Calculated properties

- InPdTm (space group P-62m): DFT-r2SCAN mean Bader charge (Tm) 1.60 e, mean Bader charge (Pd) -1.40 e, mean Bader charge (In) -0.20 e
- Au4Pd7Mn (space group P-1): DFT-r2SCAN mean Bader charge (Mn) 1.01 e, mean Bader charge (Pd) -0.06 e, mean Bader charge (Au) -0.14 e
- Pd4Y3As4 (space group Immm): DFT-r2SCAN mean Bader charge (Y) 1.76 e, mean Bader charge (Pd) -0.46 e, mean Bader charge (As) -0.86 e
- GaMoTiC (space group P63mc): DFT-r2SCAN mean Bader charge (Ti) 1.49 e, mean Bader charge (Mo) 0.85 e, mean Bader charge (Ga) -0.61 e, mean Bader charge (C) -1.74 e
- IrEu2LiO6 (space group P21/c): DFT-r2SCAN mean Bader charge (Li) 0.91 e, mean Bader charge (Eu) 2.01 e, mean Bader charge (Ir) 2.08 e, mean Bader charge (O) -1.17 e
- PdNiO3 (space group Imm2): r²SCAN+U mean Bader charge (Ni) 1.37 e, mean Bader charge (Pd) 1.48 e, mean Bader charge (O) -0.95 e
- C6H16Br6N4O4Re (space group P-1): r²SCAN+rVV10 mean Bader charge (N) -1.34 e, mean Bader charge (H) 0.49 e, mean Bader charge (Re) 1.50 e, mean Bader charge (C) 0.67 e, mean Bader charge (O) -1.25 e, mean Bader charge (Br) -0.52 e
- Mg2RuZn3 (space group R-3m): DFT-r2SCAN mean Bader charge (Mg) 1.56 e, mean Bader charge (Ru) -1.88 e, mean Bader charge (Zn) -0.41 e